| Compound | Space group | Functional | Formation energy [eV/atom] |
|---|---|---|---|
| FeCoPtNi | Pmmm | PW91 | -0.2 |